DFT results

Q: What does DFT (r2SCAN) give for ordered PdIn0.5Al0.5 [P21]?
A: The volume is 16.2 Å³ per atom.

Task: estimate the r2SCAN+rVV10 result for La6MnSb2 [P-62m].
Answer: volume 32.7 Å³ per atom

Task: estimate the r2SCAN+rVV10 result for Cs2EuH4 [I4/mmm].
Answer: volume 24.7 Å³ per atom

Task: estimate the DFT (r2SCAN) result for FePd8Al2 [Immm].
Answer: volume 14.8 Å³ per atom

Q: What does DFT (r2SCAN) give for ordered Sr0.5Ca0.5Sn3 [R-3m]?
A: The volume is 28.7 Å³ per atom.

Q: What does DFT (r2SCAN) give for YPd4CuGa2 [R-3m]?
A: The volume is 16.2 Å³ per atom.

Task: estimate the r2SCAN+U result for Ra2CrNpO6 [Fm-3m].
Answer: volume 14.8 Å³ per atom

Task: estimate the DFT (r2SCAN) result for Fr2ZnFe(CN)6 [Fm-3m].
Answer: volume 17.4 Å³ per atom